hydroxylated (0001) slab of wurtzite ZnO (bridging OH: 5.6 nm⁻²), surface Zn atom (bonded to 3 O; 1.4 Å below the adsorbate-free surface's top heavy atom) beside intact adsorbed SiH4, areal coverage of 0.92 per square nanometer | HSE06 ΔSCF on r2SCAN+rVV10 geometries (remark: its lab check passed, but had no case like this; the slab has an unscreened polarization field; the slab's own field lowers the top's lines by roughly 0.2 eV against the substrate's; its calibration, in a metal, may not carry over; at best metastable, as a reacted form is lower; a bond of the surface opens) | Zn 2p3/2 binding energy (referenced to the vacuum level of the adsorbate-free surface, calibrated to one measured line): 1024.61 eV